Formula  Space group  Case  Theory  Remark  Result
Ag₃Au₃Zn₄  C2/m, monoclinic  -  SG4  -  mean atomic volume 15.5 Å³/atom
Na₂PtSe₂  Cmc2₁, orthorhombic  uniaxial strain ∥ [010]: -1.2%  MN12-SX  -  calculated band gap E_g 1.93 eV
WN  Pm3̄m, cubic  -  DFT (r2SCAN)  -  resistivity ρ at 300 K 19.4 uOhm cm
Ti₃Sn  Pmmn, orthorhombic  -  HISS  -  calculated band gap E_g 0.00 eV
CuSiNS  P6₃mc, hexagonal  -  DFT-PBEsol  without LO-TO splitting  highest optical phonon frequency at Γ 1262 cm^-1
Zr₂NbC₃  I4/mmm, tetragonal  -  r²SCAN+rVV10  -  mean atomic volume 12.3 Å³/atom
NaLaRuH6  F-43m  -  DFT-PBEsol  -  ε_s 12.3
Ir₄Ni  R3̄m, rhombohedral  under biaxial strain of -1% in the (0001) plane  r²SCAN+rVV10  -  DOS within ~0.2 eV of E_F 1.076 states/eV per atom; E_strain 6.902 meV atom⁻¹; mean biaxial stress (tension positive) -8.374 GPa